gaseous Rh(OH)⁻, doublet, anion of: hydroxorhodium / B2GP-PLYP-D3(BJ)//ωB97X-D3(BJ) (remark: a ground state's spin is unsure) / E$_{el}$(quartet) − E$_{el}$(doublet) -0.02 eV
wurtzite GaN [P63mc], N on Ga's site, net spin 1 μB at charge +1 and 0 μB at charge 0 / HISS (remark: the carrier moves to other atoms on the way, and a lower barrier may exist; from an extrapolated curve; such barriers missed their lab check, and real ones can be far lower) / E$_{b}$,p (classical, CC diagram, q = 0 before capture) 2.03 eV
isolated Mo adatom on W(110) with 25% Sn in the top layer / RPBE (remark: not checked against measurements; the added element's arrangement is assumed) / adatom migration barrier for hopping in the most favorable direction 1.768 eV / activation energy for adatom exchange with a surface atom 1.841 eV
amorphous indium gallium zinc oxide with an atomic ratio of In:Ga:Zn = 2:2:1, O atom (bonded to 1 In and 2 Ga; 3.00 Å from the defect) at interstitial H (charge -1; as H on metal; nearest metals Zn at 1.7 Å, Ga at 1.7 Å, Ga at 3.1 Å, Ga at 3.4 Å and Zn at 3.5 Å) / LAK on r2SCAN geometries (remark: such values missed their lab check; a learned potential made the glass; usually not the lowest form at this charge) / oxygen-17 quadrupolar coupling C_Q 5.00 MHz
dissociative electron capture by gaseous HCOCl to give CHCl + O⁻ / B2GP-PLYP-D3(BJ)//ωB97X-D3(BJ) (remark: not checked against measurements; a ground state's spin is unsure) / thermochemical threshold at 0 K 6.38 eV
LaRuGe3 [I4mm], r2SCAN structure / PBEsol / ⟨v$_{F}$⟩ 5.56 ×10⁵ m/s
gas-phase ion-pair formation e⁻ + SiMe(NMe2)2 → Si(NMe2)2⁺ + CH3⁻ + e⁻ / CCSD(T)//ωB97X-D3(BJ) (remark: not checked against measurements) / thermochemical threshold at 0 K 9.17 eV
F-covered Nb(110) (0.8 F atoms per nm² on the terrace), etch step *NbO + *F → NbOF(g) (the Nb is an adatom, and takes F from the terrace), 1.23 nm² surface cell / r2SCAN+rVV10 (remark: the open-shell product is less sure) / ΔE$_{ZPE}$ for the reaction to the separated products -0.05 eV
the reaction SiH4* → SiH3* + H* on Si-terminated tetragonal MoSi2(112) precovered with 16.9 Si per nm², 1.24 nm² cell / optB88-vdW//rev-vdW-DF2 (remark: the same calculation in rev-vdW-DF2 missed its lab check on clean surfaces' barriers; the surface itself rearranges; the layer rearranges into a lower form than its reference; the layer has a lower arrangement that the search missed; counts from the reactant's rearranged layer) / reaction barrier measured from the adsorbed reactant 0.39 eV / E$_{a}$,rev (from separately adsorbed products) 1.70 eV
SiO2 on relaxed Si0.25Ge0.75(001), model's 8 Ge atoms bonded to two Ge and two Si in the Si0.25Ge0.75 in a stack / PBEsol on HSE06 geometries (remark: atoms' shifts narrowly missed their lab check; one small model of the interface; the alloy is an ordered stand-in) / average Ge 2p binding-energy shift in the initial-state approximation, referenced to the mean of the germanium atoms inside the Si$_{0.25}$Ge$_{0.75}$ -0.13 eV / minimum initial-state Ge 2p core-level shift relative to the mean line inside the Si$_{0.25}$Ge$_{0.75}$ -0.43 eV / maximum initial-state chemical shift of the Ge 2p binding energy from its average inside the Si$_{0.25}$Ge$_{0.75}$ 0.00 eV
MnP-type nickel monosilicide [#62], diffusion of the $\mathrm{Pd_{Ni}}$-$\mathrm{V_{Ni}}$ complex, path: the lowest for long-range travel / PBEsol (remark: a rival form or path lies close; not checked against measurements) / diffusion barrier at -1.5% volume change under isotropic (hydrostatic) strain 2.625 eV / diffusion barrier at +1.5% volume change under isotropic (hydrostatic) strain 2.470 eV / activation energy for migration under -2% biaxial strain in the (001) plane 2.521 eV / activation energy for migration under +2% biaxial strain in the (001) plane 2.416 eV / E$_{m}$ under [100] uniaxial stress at -1% strain 2.503 eV / E$_{m}$ under [100] uniaxial stress at +1% strain 2.565 eV
gas-phase reaction Ta(NtBu)(NMe2)3 + HF → Ta(NtBu)F(NMe2)2 + HNMe2 / transition-state theory on r2SCAN-D4//PBE0-D3(BJ) (remark: not checked against measurements; the reactants first form a complex; the barrier from the reactants' complex may be much higher) / log10 of the pseudo-first-order rate coefficient (s⁻¹) at 300 °C under 100 Pa of the co-reactant 6.3 / log10 of the pseudo-first-order rate coefficient (s⁻¹) at 400 °C under 100 Pa of the co-reactant 5.8
Li adatom on free-standing monovacancy graphene (one C atom missing) / HSE06+rVV10 on r2SCAN+rVV10 geometries (remark: not checked against measurements) / energy barrier for passing through the monolayer from the landing site 2.92 eV
CH$_{4}$* → CH$_{3}$* + H* on Ir(111) / r2SCAN+rVV10//rev-vdW-DF2 (remark: not checked against measurements) / reaction energy with each species adsorbed separately -0.25 eV
Ga-Zn-O in the amorphous phase (Ga:Zn at. ratio 1:5), Zn atom (bonded to 4 O; to 3 O without the defect; 2.67 Å from the defect) at an O vacancy (charge +2; the missing O was bonded to 1 Ga and 2 Zn; nearest metals Zn at 2.3 Å, Zn at 2.6 Å, Zn at 2.7 Å, Zn at 2.7 Å and Ga at 3.1 Å) / r2SCAN (remark: not checked against measurements; a learned potential made the glass; includes a lasting rearrangement of the glass; without the cell's charged background, about 0.2 eV higher per unit of positive charge; with the core hole its sign may differ) / initial-state chemical shift of the Zn 1s binding energy from its mean in the defect-free film 0.95 eV / change in the atom's initial-state Zn 1s binding energy on introducing the defect -0.29 eV
In-Ga-O in the amorphous phase (In:Ga at. ratio 1:2), Ga atom (bonded to 5 O; 3.54 Å from the defect) at an O vacancy (charge +2; the missing O was bonded to 1 In and 2 Ga; nearest metals In at 1.9 Å, Ga at 2.0 Å, Ga at 2.1 Å, In at 3.3 Å and In at 3.4 Å) / HSE06 on r2SCAN geometries (remark: such values missed their lab check; a learned potential made the glass; includes a lasting rearrangement of the glass; the sign means little, as η is near 1) / ⁷¹Ga quadrupolar coupling constant C_Q -28.1 MHz